{"compound": "amorphous InGaZnO4 generated with a cooling rate of 270 K/ps", "system": "Zn atom (with a share of the trapped electrons; neighbours O at 1.91, 1.94 and 2.07 Å; nearest metal In at 2.66 Å; 1.99 Å from the defect) at an O vacancy with one H 3.5 Å away (charge -1; as H on metal; the missing O was bonded to 1 In and 3 Zn; the metals nearest to the vacant site are In at 1.6 Å, In at 1.8 Å, Zn at 2.0 Å, Zn at 3.6 Å and In at 3.9 Å)", "method": "HSE06 ΔSCF on r2SCAN geometries", "remark": "not checked against measurements; a learned potential made the glass; metals trap two of the electrons, and in HSE06 such forms are almost never as stable as charge +1; includes a lasting rearrangement of the glass; without the cell's charged background, about 0.2 eV higher per unit of positive charge", "Zn 2p core-level shift (CLS) from the mean Zn binding energy in the pristine film [eV]": 0.56}